DFT results

When LaN (100) (Fm-3m) deposited on SrTiO3 (100) (Pm-3m) is calculated with r2SCAN+rVV10, the work of separation is 3.58 J m⁻², the shortest interfacial contact distance is 1.97 Å and the potential step due to the interface dipole is -2.20 eV. We ran r2SCAN with HSE06 band edges on Rh3Ni on an a-ZrO2 substrate (remark: a learned potential made the glass; doubtful) and found that its hole injection barrier is 3.15 eV. Measurements on GaO(OH) (α, orthorhombic, Pnma) find an optical gap of 5.27 eV (direct allowed, sol-gel film on quartz annealed at 300 C, UV-VIS absorption). We ran HSE06 on β-gallium oxyhydroxide (Pmn2_1) and found that its theoretical band-gap energy is 5.21 eV. We ran r²SCAN on CoAl/InP (110) and found that its interfacial energy per unit area (γ_int) is 1.44 J m⁻².